Computed values

Calculations on a loss peak (mostly the O-H stretch of weakly hydrogen-bonded OH bonded to Si; the lower in wavenumber of 2 such) in the infrared difference spectrum (after less before, reacting groups only, field normal to the surface, 20 cm-1 line width) of the step O-H* + Hf(OEt)4 → O-Hf(OEt)3* + EtOH on α-cristobalite SiO2(101) with 4.9 single silanols per nm² (1.6 nm² cell) with r²SCAN+rVV10 (remark: such values missed their lab check in r2SCAN+rVV10; the product may have lower forms) yield a ν̃_harm of 3699 cm⁻¹.
With DFT-PBEsol, we obtain for the band of the bend of CH bonded to two C and two Ru (the 3rd highest in wavenumber of 3 such; 2 modes per cell) at the reacting site after the step RuCp2 → C10H9Ru* + H* (RuCp2 dissociates at a C-H bond of a ring) on bare Ru(0001) (1.0 nm² cell) (remark: such values missed their lab check in r2SCAN+rVV10; the product may have lower forms) an intensity-weighted average harmonic wavenumber of 712 cm⁻¹.